| Crystal | Space group | System | Functional | Remark | Result |
|---|---|---|---|---|---|
| KCuSc₂Te₄ | P2/m | element: Cu, temperature: 600, vacancies: 0 | PET-MAD corrected by r²SCAN, by classical dynamics | - | log10 tracer self-diffusion coefficient of copper at 600 K with no defects introduced (DFT-corrected force-field MD, value or upper bound) -5.34 cm²/s; base-10 logarithm of the copper ion conductivity (or its upper limit) in the pristine crystal at 600 K from molecular dynamics using a DFT-corrected interatomic potential -1.26 S/cm; Arrhenius activation energy of copper diffusivity in the pristine bulk crystal from MD simulations using a DFT-corrected machine-learning potential 0.22 eV |
| LiTa₂O₆ | Cmmm | - | DFT (r2SCAN) | - | magnetization M 0.00 μB/atom |
| Mg₂Ga | I4/mcm | (211) surface plane | DFT (r2SCAN) | - | E_surf 0.72 J/m2 |
| TlCu₄Se₃ | Pnnm | - | DFT (r2SCAN) | - | magnetization M 0.00 μB/atom |
| rutile-type zirconia | - | - | r²SCAN+rVV10 | - | magnetization M 0.00 μB/atom |
| Ba₃Al₂Si₂ | Immm | - | DFT-PBE | - | magnetization M 0.00 μB/atom |
| LiAc₄AsTe₄ | R3̄m | - | DFT (r2SCAN) | - | V/N 35.4 Å³ per atom |
| SnSe, doped with 10^18 cm⁻³ Na, grown at 700 °C with anion share 1 and 10^−2.5 bar of hydrogen, annealed at 275 °C | - | - | r²SCAN | in holes, at the solubility limit | log10 of the doping limit in cm⁻³ 20.68 |
| Hf₉Pb₂C₈ | R3̄m | - | r²SCAN+rVV10 | - | heat of formation -0.96 eV atom⁻¹ |
| K2BeO2 | P21/c | (102) surface | DFT (r2SCAN) | - | E_surf 0.40 J/m2 |
| LuRh₆SiP₃ | P6̄m2 | - | DFT (r2SCAN) | - | heat of formation -1.01 eV atom⁻¹ |
| WS2: monolayer WS2 with 1 Au, 1 P and 1 W added, and 2 S removed, structure 48b6b7 | - | - | PBEsol | - | relative energy (starting structure = 0) -0.65 eV |